First-principles data

We ran BLYP on Na2Fe2OSe2 in I4/mmm (spin-parallel state) and found that its magnetic moment is 1.14 μB per atom.
When LaCrH6 in R-3m is calculated with HSE, the magnetic moment is 0.00 μB per atom.
We ran GGA-PBEsol on Ti2NbCo3 in Amm2 (at 2.5 gigapascals) and found that its magnetic moment is 0.43 μB per atom.
When rock salt PuAs is calculated with r²SCAN, the magnetic moment is 2.50 μB per atom. Experimentally, it has a saturation moment per atom of 0.175 μB.
When V3CoGaTe8 in R3m is calculated with TM (remark: doubtful: the cell's symmetry or starting geometry may have kept it from a lower structure), the magnetic moment is 0.39 μB per atom.
We ran r²SCAN+SOC on UMn4Al8 in I4/mmm (remark: doubtful) and found that its magnetic moment is 0.58 μB per atom.
When Cr2FePtNi2 in P4mm is calculated with PBEsol+SOC, the magnetic moment is 0.54 μB per atom.
We ran WC on CoPt2Cu3 in Pmmm (+1.5% biaxial strain in the (001) plane) and found that its magnetic moment is 0.40 μB per atom.
When Pt2Fe5Pd3 in P2/m is calculated with GGA-PBEsol, the magnetic moment is 1.61 μB per atom.
We ran LDA+U on HoNi3B2 in P6/mmm (remark: not the ground state) and found that its magnetic moment is 0.69 μB per atom.
We ran BLYP+U on C4H12Cl2CoN20 in P4nc and found that its magnetic moment is 0.08 μB per atom.
When L12 TiCo3 in Pm-3m (under uniaxial strain of +1.6% in the [111] direction) is calculated with SOGGA11, the magnetic moment is 0.69 μB per atom.